Calculated properties

transition-state theory on HSE06-D3(BJ)//r2SCAN+rVV10 with a ωB97M-V cluster correction run on H-passivated Si(111), reaction Cl(g) + H* → HCl(g) (abstraction by a radical) at a surface Si atom, simulation box cross-sectional area: 1.15 nm2 (remark: r2SCAN+rVV10 missed its lab check on barriers; a lower path may exist; a state is metallic, and so sensitive to the k-mesh; its electronic state is in doubt; other bonds change too; the surface has already gained unpaired spins) finished: log10 of the rate constant of crossing the barrier in s⁻¹ (from the adsorbed state, 400 °C) = 6.3, log10 of the rate constant of crossing the barrier in s⁻¹ (from the adsorbed state, 600 °C) = 8.0, log10 of the rate constant of crossing the barrier in s⁻¹ (from the adsorbed state, 800 °C) = 9.1, log10 of the rate constant of crossing the barrier in s⁻¹ (from the adsorbed state, 1000 °C) = 9.8
transition-state theory on r2SCAN+rVV10 run on (0001) face of β-Si3N4 carrying 6.0 Si–H and 6.0 NH per nm², etch step (*N)2(*NH)SiH + HF(g) + HF(g) → (*N)(*NH)SiHF + *NH + HF(g) (HF breaking the Si-N back bond (to *N), with a second HF as the proton's relay), simulation box with 1.50 nm² in-plane area (remark: this method missed its lab check on barriers; the products lie above the transition state) finished: log10 of the rate constant of crossing the barrier in s⁻¹ (from the adsorbed state, 25 °C) = -2.7, log10 of the rate constant of crossing the barrier in s⁻¹ (from the adsorbed state, 250 °C) = 3.6, log10 of the rate constant of crossing the barrier in s⁻¹ (from the adsorbed state, 600 °C) = 7.0
transition-state theory on HSE06-D3(BJ)//r2SCAN+rVV10 run on adsorbate-free In0.5Ga0.5As(110), etch step *GaCl + HCl(g) → *GaCl-Cl + H (on 1 As), where Cl is shared with In (HCl splitting its H-Cl bond; once the site has reacted with 1 HCl), simulation box with 1.46 nm² in-plane area (remark: not checked against measurements; a barrierless path may exist; the alloy is an ordered stand-in; the molecule first splits at other atoms) finished: log10 of the rate constant of crossing the barrier in s⁻¹ (from an intermediate, 25 °C) = 3.3, log10 of the rate constant of crossing the barrier in s⁻¹ (from an intermediate, 250 °C) = 7.3, log10 of the rate constant of crossing the barrier in s⁻¹ (from an intermediate, 600 °C) = 9.5
transition-state theory on HSE06-D3(BJ)//r2SCAN+rVV10 with a CCSD(T) cluster correction run on a-SiO2 with a surface Si-CH3 concentration of 4.1 × 10¹⁴ cm⁻², etch step (*O)2Si(CH3)2 + HF(g) + NH3(g) → (*O)2SiF(CH3) + CH4(g) + NH3(g) (HF replacing CH3, with NH3 as the proton's relay), site: Si, initial bonds: O 1.64 Å, O 1.65 Å, C 1.84 Å, C 1.85 Å, bond broken: 1.84 Å, cell area: 1.45 nm² (remark: r2SCAN+rVV10 missed its lab check on barriers; a higher saddle may lie on the way; may include the release of crowding strain; one patch of a glass that a learned potential made; one site of one small amorphous model) finished: log10 of the rate constant of crossing the barrier in s⁻¹ (from the adsorbed state, 25 °C) = -17.4, log10 of the rate constant of crossing the barrier in s⁻¹ (from the adsorbed state, 250 °C) = -5.1, log10 of the rate constant of crossing the barrier in s⁻¹ (from the adsorbed state, 600 °C) = 1.5
transition-state theory on r2SCAN+rVV10 run on otherwise clean Ge0.875Sn0.125(001)(2×1) of an unrelaxed epilayer lattice-locked to germanium, −1.9% biaxial strain, reaction Cl* + H* → HCl(g) (recombinative desorption) at neighbouring atoms of two dimers in one row (Ge-Cl and Ge-H), slab model with a 2.56 nm² lateral cell (remark: this method missed its lab check on barriers; a state with two lone dangling bonds may have a lower, spin-polarized form; one random arrangement of the alloy; the products lie above the transition state; the saddle may be that of another motion) finished: log10 of the rate constant of crossing the barrier in s⁻¹ (300 °C) = 1.0, log10 of the rate constant of crossing the barrier in s⁻¹ (400 °C) = 3.0, log10 of the rate constant of crossing the barrier in s⁻¹ (500 °C) = 4.5
transition-state theory on r2SCAN+rVV10 run on diamond(111) fully capped with H (one H per top C, 1.0 ML), etch step (*C)2CH2 → the surface without it + CH2(g) (CH2 leaving; once the site has reacted with 1 H2), simulation box with 0.88 nm² in-plane area (remark: this method missed its lab check on barriers; a spin crossing wasn't calculated; the path was followed in a higher electronic state) finished: log10 of the rate constant of crossing the barrier in s⁻¹ (25 °C) = -48.2, log10 of the rate constant of crossing the barrier in s⁻¹ (250 °C) = -21.0, log10 of the rate constant of crossing the barrier in s⁻¹ (600 °C) = -6.3
transition-state theory on rev-vdW-DF2//r2SCAN+rVV10 run on Ge(100)-(2×1), with one H on each dimer atom, reaction Ge-H* + Si2Cl6 → Ge-Si(SiCl3)Cl2* + HCl (ligand exchange on a hydrogen-ended surface; SiCl3 = trichlorosilyl), 1.28 nm² cell (remark: not checked against measurements) finished: log10 of the rate constant of crossing the barrier in s⁻¹ (from the adsorbed state, 300 °C) = 0.7, log10 of the rate constant of crossing the barrier in s⁻¹ (from the adsorbed state, 400 °C) = 2.6
transition-state theory on r2SCAN+rVV10 run on otherwise adsorbate-free AlN(10-10), reaction OH* → O* + H* (decomposition of an adsorbed fragment; the group's H moves to a surface N atom that is three or more bonds from its site, and its O atom bonds to a surface Al atom that is two bonds from its site) at two bonded surface atoms (Al-OH and N-H), simulation box cross-sectional area: 1.23 nm2 (remark: this method missed its lab check on barriers) finished: log10 of the rate constant of crossing the barrier in s⁻¹ (1100 °C) = 7.9, log10 of the rate constant of crossing the barrier in s⁻¹ (1350 °C) = 8.6, log10 of the rate constant of crossing the barrier in s⁻¹ (1600 °C) = 9.1